First-principles data

compound  system  theory  remark  principal component of the ¹⁹⁷Au HFC tensor with the smallest absolute value [MHz]  middle-magnitude ¹⁹⁷Au hyperfine A-tensor eigenvalue [MHz]  principal component of the ¹⁹⁷Au HFC tensor with the largest absolute value [MHz]  core contribution to the ¹⁹⁷Au Fermi-contact term (A_1c) [MHz]
diamond cubic Si  Fe_i-Au_Si associate, charge +1, spin 1, about Cs symmetry, nucleus: Au with 4 Si at 2.33 to 2.49 Å and 1 Fe at 2.59 Å, part of the defect, 2.59 Å from the atom with the most spin  HSE  transition-metal guests' couplings missed their lab check; may be spin-contaminated; the orbital term is left out, and may be large  15.1  29.9  32.7  4.48